Computed values

ordered Cs1.5Rb0.5PdSe2 (space group No. 8) by HSE06 => ρ 5.237 g/cc, mean NN distance 2.946 Å, a-axis lattice constant 11.29 Å, lattice parameter b 7.867 Å, unit-cell edge length c 7.688 Å, conventional unit cell angle β 109.9 °